Task: estimate the r²SCAN molecular dynamics result for one impact of a neutral 25 eV Cl atom on fluorinated (-111) facet of m-HfO2 carrying 18.3 F per nm² (incident along the normal, on a line that passes 1.14 Å from F 1.0 Å above the top and 1.30 Å from Hf 0.5 Å below the top, slab at 0 K, depths below the host's highest atom, negative above it) (remark: one trajectory, not a mean).
Answer: ΔPE at 0.8 fs -0.05 eV, ΔPE at 6.2 fs -0.06 eV, ΔPE at 11.6 fs 0.38 eV, ΔPE at 17.1 fs 3.20 eV, ΔPE at 23.3 fs 4.87 eV and ΔPE at 30.4 fs 8.54 eV

Q: What does r²SCAN molecular dynamics give for the recoil ejection of AlF from the surface of rearranged form of amorphous Al2O3 with F (kick along the outward normal to the group AlF as a whole with ligands that it shared with its neighbours, which has 3 Al-O and 1 F-Al bonds to the surface and whose Al lies 2.74 Å below the highest atom, 1.11 nm² cell at 0 K, one trajectory after a recoil of 20.1 eV) (remark: a learned potential made the glass)?
A: The ΔPE at 5.92 fs is 1.58 eV, the ΔPE at 12.05 fs is 3.72 eV, the ΔPE at 18.43 fs is 5.71 eV, the ΔPE at 24.96 fs is 7.39 eV, the ΔPE at 33.74 fs is 9.08 eV and the ΔPE at 43.86 fs is 9.81 eV.

Q: What does r²SCAN molecular dynamics give for the recoil ejection of MoBr from the surface of initially bare Mo(110), then modified (added Br: 4.8 per nm²) (kick along the outward normal to the group MoBr as a whole with ligands that it shared with its neighbours, which has 10 Mo-Mo and 2 Br-Mo bonds to the surface and whose Mo lies 2.13 Å below the highest atom, 0.84 nm² cell at 0 K, one trajectory after a recoil of 9.63 eV)?
A: The ΔPE at 16.52 fs is 1.17 eV, the ΔPE at 34.82 fs is 2.73 eV, the ΔPE at 55.21 fs is 4.02 eV, the ΔPE at 74.14 fs is 4.90 eV, the ΔPE at 103.08 fs is 6.04 eV and the ΔPE at 132.84 fs is 6.79 eV.

Q: What does r²SCAN molecular dynamics give for the recoil ejection of GeH from the surface of hydrogen-terminated germanium (100) in the 2×1 reconstruction (one H at each end of every dimer) (kick along the outward normal to the group GeH as a whole, which has 3 Ge-Ge bonds to the surface and whose Ge lies 1.45 Å below the highest atom, 1.28 nm² cell at 0 K, one trajectory after a recoil of 8.04 eV)?
A: The ΔPE at 12.97 fs is 1.03 eV, the ΔPE at 25.45 fs is 2.72 eV, the ΔPE at 39.38 fs is 4.18 eV, the ΔPE at 55.92 fs is 4.42 eV, the ΔPE at 76 fs is 5.19 eV and the ΔPE at 97.51 fs is 5.38 eV.

Task: estimate the r²SCAN molecular dynamics result for the recoil ejection of Sb from the surface of pristine (110) facet of GaSb (kick along the outward normal to the Sb atom, which has 3 Sb-Ga bonds to the surface and is outermost, 1.58 nm² cell at 0 K, one trajectory after a recoil of 7.927 eV).
Answer: ΔPE at 159.54 fs 5.56 eV and ΔPE at 207.54 fs 6.26 eV

Task: estimate the r²SCAN molecular dynamics result for the recoil ejection of O from the surface of fluorinated anatase TiO2(101), with 5.2 terminal F and 5.2 bridging F per nm² (kick along the outward normal to the O atom, which has 3 O-Ti bonds to the surface and lies 1.99 Å below the highest atom, 1.16 nm² cell at 0 K, one trajectory after a recoil of 11.64 eV).
Answer: ΔPE at 4.6 fs 0.90 eV, ΔPE at 9.59 fs 3.52 eV, ΔPE at 14.62 fs 6.32 eV, ΔPE at 22.68 fs 7.54 eV, ΔPE at 32.88 fs 8.39 eV and ΔPE at 43.87 fs 9.23 eV

Task: estimate the r²SCAN molecular dynamics result for the recoil ejection of Si(OH) from the surface of Si0.5Ge0.5(100) with Si–Ge dimers carrying OH on the Si and H on the Ge, the Si end alternating from side to side along the row (kick along the outward normal to the group Si(OH) as a whole, which has 2 Si-Ge and 1 Si-Si bonds to the surface and whose Si lies 2.13 Å below the highest atom, 1.22 nm² cell at 0 K, one trajectory after a recoil of 8.098 eV).
Answer: ΔPE at 8.8 fs 0.94 eV, ΔPE at 19.3 fs 2.90 eV, ΔPE at 31.3 fs 4.53 eV, ΔPE at 46.3 fs 5.12 eV, ΔPE at 62.8 fs 5.41 eV and ΔPE at 80.8 fs 5.75 eV

Q: What does r²SCAN molecular dynamics give for the recoil ejection of SiHCl2 from the surface of H/Si(110) (initially one H atop each surface Si) with 2.4 × 10¹⁴ cm⁻² of added HCl (kick along the outward normal to the group SiHCl2 as a whole, which has 1 Si-Si bond to the surface and whose Si lies 1.19 Å below the highest atom, 1.25 nm² cell at 0 K, one trajectory after a recoil of 6.352 eV)?
A: The ΔPE at 145.99 fs is 4.30 eV and the ΔPE at 187.79 fs is 5.43 eV.

Q: What does r²SCAN molecular dynamics give for the recoil ejection of Ti from the surface of clean TiN(100) after replacing N with 3 Cl at 2.8 nm⁻² (kick along the outward normal to the Ti atom, which has 1 Ti-N and 4 Ti-Cl bonds to the surface and lies 0.48 Å below the highest atom, 0.71 nm² cell at 0 K, one trajectory after a recoil of 9.7 eV)?
A: The ΔPE at 83.67 fs is 7.43 eV, the ΔPE at 106.13 fs is 8.33 eV, the ΔPE at 131.39 fs is 7.93 eV and the ΔPE at 159.46 fs is 8.52 eV.

Task: estimate the r²SCAN molecular dynamics result for the recoil ejection of Zr from the surface of monoclinic ZrO2(-111) hydroxylated with 4.5 bridging OH/nm² (kick along the outward normal to the Zr atom, which has 6 Zr-O bonds to the surface and lies 2.05 Å below the highest atom, 1.33 nm² cell at 0 K, one trajectory after a recoil of 23.0 eV) (remark: may be off, as the trajectory didn't conserve energy well).
Answer: ΔPE at 7.85 fs 1.94 eV, ΔPE at 16.21 fs 4.75 eV, ΔPE at 23.68 fs 6.97 eV, ΔPE at 34.18 fs 9.18 eV, ΔPE at 47.68 fs 11.57 eV and ΔPE at 64.18 fs 13.15 eV

Q: What does r²SCAN molecular dynamics give for one impact of a neutral 25 eV Ar atom on F-covered W(110) (14.2 F nm⁻², added to the bare surface) (incident along the normal, on a line that passes 1.68 Å from F 1.6 Å above the top and 1.37 Å from F 1.3 Å above the top, slab at 0 K, depths below the host's highest atom, negative above it) (remark: one trajectory, not a mean)?
A: The ΔPE at 44.2 fs is 14.95 eV, the ΔPE at 63.5 fs is 11.39 eV, the ΔPE at 77.5 fs is 11.99 eV, the ΔPE at 90.9 fs is 13.48 eV, the ΔPE at 103.8 fs is 13.39 eV and the ΔPE at 116.7 fs is 13.34 eV.

Task: estimate the r²SCAN molecular dynamics result for one impact of a neutral 15 eV Ar atom on single WSe2 sheet (incident along the normal, aimed at a point 0.1 Å from the highest atom, which is Se, on a line that passes 0.10 Å from Se at the top and 1.81 Å from W 1.7 Å below the top, slab at 0 K, depths below the host's highest atom, negative above it) (remark: one trajectory, not a mean).
Answer: ΔPE at 68.4 fs 7.32 eV, ΔPE at 86.9 fs 4.33 eV, ΔPE at 105.4 fs 6.71 eV, ΔPE at 151.3 fs 9.97 eV and ΔPE at 662.5 fs 7.03 eV

Q: What does r²SCAN molecular dynamics give for the recoil ejection of Zn from the surface of restructured form of amorphous InGaZnO4 with OH, subsequently with OH swapped for Cl at 3.4/nm² (kick along the outward normal to the Zn atom, which has 3 Zn-O and 1 Zn-Cl bonds to the surface and lies 1.79 Å below the highest atom, 1.16 nm² cell at 0 K, one trajectory after a recoil of 14.59 eV) (remark: a learned potential made the glass)?
A: The ΔPE at 192.41 fs is 10.77 eV.

Q: What does r²SCAN molecular dynamics give for one impact of a neutral 5 eV H atom on monolayer of WS2 (incident along the normal, on a line that passes 0.49 Å from S at the top and 1.42 Å from W 1.6 Å below the top, slab at 0 K, depths below the host's highest atom, negative above it) (remark: one trajectory, not a mean)?
A: The ΔPE at 0.3 fs is -0.03 eV, the ΔPE at 2.3 fs is -0.04 eV, the ΔPE at 4.3 fs is -0.04 eV, the ΔPE at 6.4 fs is 0.60 eV, the ΔPE at 7.8 fs is 3.53 eV and the ΔPE at 9.2 fs is 0.31 eV.

Task: estimate the r²SCAN molecular dynamics result for one impact of a neutral 25 eV Ar atom on β-Si3N4(0001) with 6.0 Si-H per nm² alongside 6.0 NH per nm² (incident along the normal, on a line that passes 0.10 Å from H 0.6 Å above the top and 0.53 Å from N 0.2 Å below the top, slab at 0 K, depths below the host's highest atom, negative above it) (remark: one trajectory, not a mean).
Answer: ΔPE at 42.2 fs 15.22 eV, ΔPE at 63.5 fs 15.75 eV, ΔPE at 101.6 fs 11.18 eV, ΔPE at 130.4 fs 7.71 eV, ΔPE at 143.7 fs 6.96 eV and ΔPE at 170.3 fs 6.77 eV

Task: estimate the r²SCAN molecular dynamics result for the recoil ejection of Al from the surface of initially bare Al(110), then modified (added Cl: 4.4 per nm²) (kick along the outward normal to the Al atom, which has 7 Al-Al and 2 Al-Cl bonds to the surface and lies 2.12 Å below the highest atom, 0.90 nm² cell at 0 K, one trajectory after a recoil of 10.26 eV).
Answer: ΔPE at 86.51 fs 6.02 eV, ΔPE at 106.32 fs 7.13 eV, ΔPE at 123.97 fs 7.96 eV and ΔPE at 147.08 fs 8.30 eV

Q: What does r²SCAN molecular dynamics give for the recoil ejection of Si(OH)2 from the surface of OH-bearing amorphous SiO2 in reconstructed form, with HF added at 0.7 per nm² (kick along the outward normal to the group Si(OH)2 as a whole, which has 2 Si-O bonds to the surface and whose Si lies 2.52 Å below the highest atom, 1.45 nm² cell at 0 K, one trajectory after a recoil of 16.64 eV) (remark: a learned potential made the glass)?
A: The ΔPE at 7.54 fs is 2.07 eV, the ΔPE at 15.09 fs is 4.44 eV, the ΔPE at 24.29 fs is 6.49 eV, the ΔPE at 36.28 fs is 8.31 eV, the ΔPE at 48.28 fs is 9.24 eV and the ΔPE at 63.28 fs is 10.02 eV.

Q: What does r²SCAN molecular dynamics give for the recoil ejection of MgF from the surface of clean MgO(100) after replacing O with 2 F at 8.5 nm⁻² (kick along the outward normal to the group MgF as a whole with ligands that it shared with its neighbours, which has 3 Mg-F, 1 Mg-O and 1 F-Mg bonds to the surface and whose Mg is outermost, 1.41 nm² cell at 0 K, one trajectory after a recoil of 9.7 eV)?
A: The ΔPE at 8.3 fs is 1.20 eV, the ΔPE at 17.18 fs is 2.81 eV, the ΔPE at 26.19 fs is 3.86 eV, the ΔPE at 37.92 fs is 4.48 eV, the ΔPE at 53.57 fs is 4.52 eV and the ΔPE at 74.62 fs is 5.45 eV.

Q: What does r²SCAN molecular dynamics give for the recoil ejection of As from the surface of pristine (110) facet of InAs (kick along the outward normal to the As atom, which has 3 As-In bonds to the surface and is outermost, 1.57 nm² cell at 0 K, one trajectory after a recoil of 6.863 eV)?
A: The ΔPE at 142.08 fs is 5.04 eV and the ΔPE at 178.83 fs is 5.36 eV.

Task: estimate the r²SCAN molecular dynamics result for the recoil ejection of Zn from the surface of hydroxylated wurtzite ZnO(0001), with 5.6 bridging OH per nm² (kick along the outward normal to the Zn atom, which has 4 Zn-O bonds to the surface and lies 2.37 Å below the highest atom, 1.08 nm² cell at 0 K, one trajectory after a recoil of 12.24 eV).
Answer: ΔPE at 91.23 fs 8.56 eV, ΔPE at 109.23 fs 8.38 eV and ΔPE at 127.23 fs 8.73 eV